Computed values

rev-vdW-DF2 gives the (010) surface of Ta11Nb (space group Cmmm) (13.9 Å film) an average DOS within approximately ±0.2 eV of the Fermi level of 1.337 states/eV per atom. DFT-PBEsol gives the MgZnGa(11$\bar{2}$0) surface (space group #187) (13.0-Å-thick slab) an average DOS within approximately ±0.2 eV of the Fermi level of 0.387 states/eV per atom. DFT (r2SCAN) gives a (110) film of GdHg (about 13 Å thick, with Mn for the outermost Gd) an average DOS within approximately ±0.2 eV of the Fermi level of 0.638 states/eV per atom, an electron spin polarization in an energy window around E$_F$ of -2.94 % and a highest spin moment of any atom of 7.343 μ_B. hybrid DFT (HSE06) gives the Ta$_3$Mo(001) surface (space group #11) (11.0-Å-thick slab) an average DOS within approximately ±0.2 eV of the Fermi level of 0.723 states/eV per atom. DFT (r2SCAN) predicts that the Ba$_3$CaMg(001) surface (space group #63) (9.3-Å-thick slab) has an average DOS within approximately ±0.2 eV of the Fermi level of 1.537 states/eV per atom. hybrid DFT (HSE06) gives the Ti$_3$TaMn$_2$(110) surface (space group #123) (8.4-Å-thick slab) an average DOS within approximately ±0.2 eV of the Fermi level of 0.697 states/eV per atom. TASK gives the PdNi$_4$S$_8$(001) surface (space group #216) (14.2-Å-thick slab) an average DOS within approximately ±0.2 eV of the Fermi level of 0.489 states/eV per atom. DFT (LDA) gives the Ru$_4$Pt$_3$(110) surface (space group #139) (9.5-Å-thick slab) an average DOS within approximately ±0.2 eV of the Fermi level of 1.134 states/eV per atom. r2SCAN+SOC predicts that the Rh$_5$Sn(010) surface (space group #65) (11.6-Å-thick slab) has an average DOS within approximately ±0.2 eV of the Fermi level of 1.231 states/eV per atom. OFR2 predicts that HfZr$_2$N (space group #71) has an average DOS within approximately ±0.2 eV of the Fermi level of 0.531 states/eV per atom and a mean Fermi speed of 3.764 10⁵ m/s. hybrid DFT (HSE06) gives a film, in (100) orientation, of PdAg$_4$Sn (thickness ≈ 9 Å, indices referred to the ordered cell, Au substituted for the outermost Ag) (remark: doubtful) an average DOS within approximately ±0.2 eV of the Fermi level of 0.199 states/eV per atom. DFT-PBEsol predicts that the (100) surface of MgVGe (space group P4/nmm) (9.5 Å film) has an average DOS within approximately ±0.2 eV of the Fermi level of 0.718 states/eV per atom.